Computed values

When N on Se's site in Ge4Se3S (P-1) (an ordered alloy, on the 2i site with 3 Ge neighbours at a mean 2.56 Å) is calculated with r2SCAN+rVV10, the Bader charge of the N atom (defect charge -1) is -1.55 e.

When lutetium-doped Hf0.5Zr0.5O2 in the polar Pca2_1 phase, Lu on 6.25% of cation sites with compensating V_O on 1.56% of O sites (film orientation (001), biaxial strain 0%, one Hf15Zr15Lu2O63 SQS, switching path: uniform, via Pbcm, oxygen through the cation planes) is calculated with r2SCAN+rVV10 (remark: this method missed its lab check; real films switch at far lower fields), the intrinsic coercive field from the path's steepest slope (forward) is 17.7 MV/cm and the intrinsic coercive field from the path's steepest slope (backward) is 16.3 MV/cm.

We ran rev-vdW-DF2 on the reaction Ru(C2H5)Cp(CO)2* + O* → Ru(CH3CH)Cp(CO)2* + OH* on Ru(10-11) (remark: the barrier may be far too high, as the path may not begin at the reactant's lowest pose) and found that its zero-point correction to the forward barrier is -0.07 eV.

We ran r2SCAN on r2SCAN+rVV10 geometries on a surface C atom (bonded to 3 C, and to C of the adsorbate; level with the adsorbate-free surface's top heavy atom) beside reacted acetic acid (split into C2H3O2 (on C) and H (on C)) on clean, symmetrically dimerized (2×1) diamond(100) surface (coverage 0.99 × 10¹⁴ cm⁻²) (remark: other products may be lower) and found that its Bader charge of C (ground state) is 0.02 e and its Bader charge of C (with the core hole, counting its charge) is -0.98 e.

When the gas-phase bond fission of AsH2(NiPr2) yielding AsH(NiPr2) + H is calculated with B2GP-PLYP-D3(BJ)//ωB97X-D3(BJ) (remark: not checked against measurements), the bond dissociation energy at 0 K is 2.66 eV.

We ran PBEsol ΔSCF on r2SCAN+rVV10 geometries on a surface Ta atom (bonded to 10 Ta, and to C of the adsorbate; level with the adsorbate-free surface's top heavy atom; one of 3 alike) beside intact adsorbed aniline on bare Ta(110) (coverage 0.81 per nm²) (remark: its lab check passed, but had no case like this) and found that its core-level Ta 4f7/2 binding energy (from the Fermi level, calibrated to one measured line) is 21.98 eV and its core-level Ta 4f7/2 binding-energy shift (relative to the substrate's own line) is 0.42 eV.

When those unreacted O-H bonds that were held in place (3 per cell) around the step O-HfCl3* + HCOOH → O-HfCl2(O2CH)* + HCl (earlier: HfCl4 binds at O-H and loses Cl as HCl) on hydroxylated α-cristobalite SiO2(101) (single silanols, 4.9 OH/nm²) (1.6 nm² supercell) is calculated with finite-field PBEsol (remark: not checked against measurements; another conformer than in r2SCAN+rVV10; each bond is taken as a local mode), the summed infrared intensity of their stretches (before the step, field normal to the surface) is 30 km/mol.

When Ni on La's site in hexagonal La2O3 (P-3m1) (charge -2, spin 1/2, about C1 symmetry, nucleus: La with 7 O at 2.37 to 2.75 Å, 4.63 Å from the atom with the most spin) is calculated with PBEsol on HSE06 geometries, the net spin on the atom (in its Voronoi cell) is 0.006 electrons.

We ran DFT (r2SCAN) on Rh diffusing by the vacancy mechanism in platinum dialuminide (Fm-3m, no. 225) (on the Al sublattice, in a pair with one Al vacancy) and found that its Bader charge of Rh (at the transition state) is -0.95 e, its magnetic moment of Rh (at the transition state) is 0 μB, its relaxation volume (at the transition state) is -2.9 Å³, its shortest Rh-Al distance (at the transition state) is 2.51 Å and its shortest Rh-Pt distance (at the transition state) is 2.60 Å.

We ran LAK on r2SCAN geometries on an O atom (bonded to 1 In and 2 Ga; to 1 In and 3 Ga without the defect; 2.90 Å from the defect) at an O vacancy (charge +2; the missing O was bonded to 2 In and 1 Ga; nearest metals In at 2.1 Å, In at 2.4 Å, Ga at 2.8 Å, Ga at 3.1 Å and Zn at 3.3 Å) in amorphous In-Ga-Zn-O (In:Ga:Zn = 2:3:1) (remark: such values missed their lab check; a learned potential made the glass; includes a lasting rearrangement of the glass) and found that its quadrupole coupling C_Q of ¹⁷O is -3.32 MHz.

When randomly distributed substitutional Zr on Sc sites in scandium trialuminide (Pm-3m, no. 221) (concentration 23% on the scandium sublattice, 5.8 per 100 sites overall, frozen ions, orientationally averaged) is calculated with PBEsol + Kubo-Greenwood (remark: the extrapolation to zero broadening is over 20% unsure), the residual resistivity is 6.3 μΩ cm and the residual resistivity per defect concentration is 1.1 μΩ cm per % of sites.

We ran RPBE//rev-vdW-DF2 on the reaction Ni(Me-amd)2* + H* → Ni(Me-amd)* + HMe-amd* on Ni(111) (HMe-amd: N,N'-dimethylacetamidine, Me-amd: N,N'-dimethylacetamidinate) (remark: the saddle is only one stage's, and another may be higher; DFT didn't follow the whole path) and found that its activation barrier from the separately adsorbed reactants is 1.07 eV.